First-principles data

V5Ga2C3 in #166 by DFT (r2SCAN) -> ρph(300 K) along the best-conducting direction (r2SCAN, SOC-corrected where applicable) 16.42 μΩ cm
SrRu2O6 in P-31m by harmonic phonons in HSE06 (as a correction to r2SCAN's, with PBEsol+U's Born charges) -> average phonon frequency (HSE06) 368 cm⁻¹, HSE06 zero-point energy 68.5 meV atom⁻¹, HSE06-calculated lowest vibrational frequency among modes that double the unit cell (negative for an unstable mode) 55 cm⁻¹, phonon ω_max (HSE06) 707 cm⁻¹, HSE06 rms displacement of O along one axis at 0 K 0.056 Å, average force constant of oxygen (HSE06) 216 N/m
CrZrO4 in #141 by r2SCAN+U -> calculated smallest direct gap 1.26 eV
Ba2PbBi2 in Immm by DFT (r2SCAN) -> net magnetic moment μ 0.00 μB per atom
CaUO2(SeO3)2 in #2 by the Bethe-Salpeter equation (on r2SCAN's bands) -> BSE-calculated electron–hole binding energy of the lowest-lying spin-singlet exciton 1.568 eV, exciton singlet–triplet splitting 925.0 meV, f_osc (first bright exciton, optimal polarization) 0.4 per nm³, total oscillator strength of the lowest bright exciton 0.13 per nm³, energy of the first non-dark singlet exciton relative to the lowest singlet 585 meV, energy offset ΔE of the lowest optically bright exciton from the lowest singlet state 585 meV
I-copper tungsten sulfide in #121 by a thermal average over PBEsol's bands (fitted to HSE06's, with spin-orbit coupling) -> n-type conductivity effective mass from HSE06 bands 1.924 m_0
Ca3GeN3 in #148 by DFT (r2SCAN) -> net magnetic moment μ 0.00 μB per atom
Sc2RuAu in Fm-3m by r2SCAN, intrinsic part, bands filled at 300 K -> r2SCAN spin Hall conductivity with spin polarization parallel to the spin current 0 ħ/e S/cm, σSH (r2SCAN) -156 ħ/e S/cm
AgZn2AlO4 in I-42m by a model fitted to full electron-phonon transport (PBEsol, on bands fitted to HSE06's) -> highest direction-averaged electron power factor (PF), modelled by a fit to full matrix elements 3.3 μW/(cm K²)
ScNi4P3 in Pnma by DFT (r2SCAN) (remark: the magnetic order is undecided) -> net magnetic moment μ 0.06 μB per atom
1T-hafnium disulfide by strained cells' levels (r2SCAN, without spin-orbit coupling) -> deformation potential E_def of the valence band 2.7 eV
geikielite (magnesium titanate) by DFT (r2SCAN) -> volumetric mass density 3.90 g/cc, energy relative to the most stable decomposition products -20 meV atom⁻¹, atomization energy per atom 6.22 eV per atom; vs lab value: density = 3.91 g/cm³ (single crystal, synthetic crystals, specific gravity)
K2CuNbS4 in #70 by Boltzmann equation in r2SCAN+rVV10 -> fractional contribution of intermode tunnelling to κph at T = 300 K from the phonon Boltzmann equation in r2SCAN 19.64 %, ratio of maximum to minimum directional lattice thermal conductivity at 300 K from the Boltzmann transport equation with the r2SCAN functional 3.38, minimum principal component of κph(300 K) from the BTE at the r²SCAN level 0.48 W/mK, mean ratio of phonon line width to phonon frequency at 300 K (DFT-BTE, r2SCAN) 5.08 %, Tr(κL)/3 at 300 K from DFT (r2SCAN) and the Boltzmann transport equation 0.91 W/mK, average lattice thermal conductivity at 300 K for a grain size of 20 nm (r2SCAN+rVV10) 0.657 W/mK
antimony phosphide in #160 by hybrid DFT (HSE06) -> calculated band-gap energy 0.00 eV
LaCO in C2/m by hybrid DFT (HSE06) -> calculated band-gap energy 4.42 eV
Zr2Mn3Ir in #194 by DFT (r2SCAN) -> formation energy per atom -0.45 eV per atom